Simulation summary

According to r2SCAN, Ru₂CoTi₃Si₃ (space group Amm2, orthorhombic) has an average distance from Ru to its 12 nearest neighbors of 2.696 angstrom.
At the PBEsol level, Ru5PtAg4Cu4 (space group P-1) shows an average distance from Ru to its 12 nearest neighbors of 2.669 angstrom.